DFT results

ordered Ga0.5Al1.5O3 (I4_1/amd); DFT-r2SCAN; density 4.40 g/cm3; formation energy with respect to competing phases -2 meV atom⁻¹; E_coh 6.07 eV per atom
PdFeSb4 (P2/m); r2SCAN+rVV10; density 8.32 g/cm3; formation energy with respect to competing phases 31 meV atom⁻¹; E_coh 3.58 eV per atom; density of states at the Fermi level 0.19 per eV per atom